Computed values

orthorhombic ordered Sn0.125Si0.875 (Pmm2) | GFN1-xTB (tight binding) | volume: 23.0 Å^3/atom
CsRbAl2S4 (C2) | r²SCAN+D4 | electron band mass: 0.35 m0
cubic Ba3La (Fm-3m) | PET-OMat-S (machine-learned potential) | Hill shear modulus: 6.13 GPa | VRH Young's modulus: 16.05 GPa | stiffness matrix element C11: 18.54 GPa | stiffness matrix element C12: 11.68 GPa | stiffness matrix element C44: 9.04 GPa | ν_VRH: 0.308
cubic Mn2RuSn (F-43m), -1.5% (111) biaxial strain | PBEsol+DMFT | largest lasting magnetic moment of any d shell in the paramagnetic regime: 3.601 μ_B | maximum equal-time d-shell moment: 3.754 μ_B